Crystal  Space group  Method  Result  expt.
GeF2  P212121  r2SCAN  mass per unit volume 3.75 g/cm3; E_coh 4.05 eV per atom  density 3.64 g/cm³ (orthorhombic, 298 K), cohesive energy 4.19 eV per atom (heats of formation)
AlSbSiO6  P321  r2SCAN+rVV10  mass per unit volume 5.51 g/cm3; signed distance to the hull of all other phases (positive above) 23 meV per atom; E_coh 5.75 eV per atom  -
Zr8C4N3  C2/m  the RPA on formation and cohesion (on r2SCAN's orbitals)  cohesive energy E_coh from ACFDT-RPA 7.36 eV per atom  -
CoNi2B  Pnma  r2SCAN  mass per unit volume 8.40 g/cm3; signed distance to the hull of all other phases (positive above) 55 meV per atom; E_coh 5.22 eV per atom; DOS at the Fermi level 0.64 per eV per atom  -